1. free-standing GeO$_2$(100) (α-PbO$_2$-type parent phase, Pbcn, No. 60, thickness of 6 cation layers), hkl in the 4.3 × 5.3 × 4.8 Å cell setting, 1 H$_2$O/25 Å² adsorbed on each face: r²SCAN+rVV10 (remark: not checked against measurements) ⟨M–OH⟩ bond length for surface OH shared by 2 metal centers 1.93 Å, mean Bader charge q$_B$ of surface OH species shared by 2 metal centres -0.60 e
2. a free-standing (101) film of 4 cation layers cut from polar orthorhombic (Pca21) Hf0.5Zr0.5O2, polar axis c, Hf and Zr in alternate planes, with 1 × (OH⁻ added on the positive face and H⁺ added on the negative face) per 37 Å² cell: r²SCAN+rVV10 (remark: not checked against measurements) average M–OH distance for OH bridging 2 metal centers on the P+ side 2.21 Å, mean net charge from Bader analysis of OH with 2 cation neighbours on the polarisation's positive face -0.70 e